DFT results

We ran r²SCAN on LaAuIn [#62] and found that its interband ε_2 at 3 eV is 9.4 and its interband ε_2 at 5 eV is 7.1.